First-principles data

HfPt5Al in P4/mmm
functional: r2SCAN+SOC
density of states N(E) averaged over approximately E_F ± 0.4 eV: 0.349 states/eV per atom